[harmonic transition-state theory on RPBE//rev-vdW-DF2] transfer of an acetylacetonate ligand from Ru(acac)(CO)2* to the Ru(10-11) surface, leaving Ru(CO)2*, acac: acetylacetonate: log10 of the forward rate constant in s⁻¹ (200 °C) = -1.1, log10 of the forward rate constant in s⁻¹ (300 °C) = 1.2, log10 of the forward rate constant in s⁻¹ (400 °C) = 2.9, log10 of the backward rate constant in s⁻¹ (300 °C, per site at unit coverages) = 2.6